Within r²SCAN, tetragonal Au4InSnSb2 (space group #139) is found to have a real part ε1 of the complex permittivity for 633 nm light of -26 and an imaginary part of the dielectric function at 633 nm of 28.
Within r²SCAN+rVV10, Ba3P2O (space group Pbam) is found to have a Ba 5p orbital occupancy per atom of 5.9, a mean energy of the filled barium 5p states measured from the valence band edge of -13.35 eV, a P 3p orbital occupancy per atom of 4.4, a mean energy of the filled phosphorus 3p states measured from the valence band edge of -2.27 eV, an O 2p orbital occupancy per atom of 5.3 and a mean energy of the filled oxygen 2p states measured from the valence band edge of -2.85 eV.